{"formula": "VRuCo2", "sg": "P4/mmm", "xc": "HSE12s", "elastic Debye temperature [K]": 584.4}
{"formula": "tetragonal ScZn2Si", "sg": "P4/mmm", "xc": "PET-OMat-S (machine-learned potential)", "bulk modulus [GPa]": 84}